Simulation summary

PbHS (#14) by r2SCAN+rVV10 -> hole density of states mass 1.5 m_e, effective density of valence states at 300 K 4.8e+19 per cm³, distance to the next valence band 0.08 eV
C18H18ClNOS (#2) by r2SCAN+rVV10 shifted to the HSE06 gap -> onset of direct absorption at 1 per μm 3.16 eV, calculated onset above band gap 0.00 eV, onset of direct absorption at 10 per μm 3.35 eV, direct absorption at 589 nm 0.00 per μm, efficiency of an ideal solar cell 0.5 μm thick by direct absorption 2.9 %
RbNaF2 (#129) by HSE06 -> calculated least direct gap 7.77 eV, calculated band gap with spin-orbit coupling 7.74 eV
CuMg2Nb2O8 (#15) by r2SCAN+U -> formation energy -2.69 eV per atom
Y11Au4Al9 (#65) by r2SCAN -> mean Bader basin volume (Y) 16.9 Å³, mean Bader basin volume (Au) 29.8 Å³, mean Bader basin volume (Al) 27.7 Å³
C4H2Cl2N2 (#14) by r2SCAN+rVV10 -> shear modulus 5.1 GPa, Young's modulus 13.5 GPa, Poisson ratio 0.32, density 1.83 g/cm³, hydrostatic bulk modulus 11.7 GPa, universal anisotropy index 5.4
YCuO3 (#62) by r2SCAN -> elastic constant (C44) 85.9 GPa, elastic constant (C55) 63.8 GPa, elastic constant (C66) 77.2 GPa
FrBaNbS4 (#11) by HSE06 -> calculated least direct gap 3.29 eV, calculated band gap with spin-orbit coupling 3.18 eV, calculated least direct gap with spin-orbit coupling 3.28 eV
FeTi2(PO4)3 (R-3c) by r2SCAN+U -> field gradient Vzz (P) 1.05 ×10²¹ V/m², field gradient's asymmetry (P) 0.56
Tl4HgF4 (#87) by r2SCAN+rVV10 -> electrons per atom (filled shells, F 2p) 5.6, band centre from the valence band top (filled shells, F 2p) -3.27 eV
Al2CrS4 (#82) by r2SCAN -> electron density of states mass 6.2 m_e, effective density of conduction states at 300 K 3.8e+20 per cm³, distance to the next conduction band of its spin 1.63 eV, hole mass 12 m_e, hole density of states mass 13 m_e, effective density of valence states at 300 K 1.1e+21 per cm³
KLiSe (P4/nmm) by r2SCAN shifted to the HSE06 gap -> refractive index at long wavelengths 1.97, electronic permittivity 3.88, refractive index at 589 nm 2.05, birefringence at long wavelengths 0.013, birefringence at 589 nm 0.017, Abbe number 16